Simulation summary

Task: estimate the AM05 result for LaPdSi (P-6m2).
Answer: average DOS within approximately ±0.2 eV of the Fermi level 0.801 states/eV per atom and mean magnitude of the group velocity on the Fermi surface 3.603 10⁵ m/s

Task: estimate the MACE-MPA-0 (machine-learned potential) result for ZrHf2C (C2/m, No. 12).
Answer: maximum phonon frequency at Γ (simulation cell) 545.2 cm⁻¹ and energy of mixing ΔE_mix (reference states: Zr3C and Hf3C, both in space group Immm) 1.985 meV/atom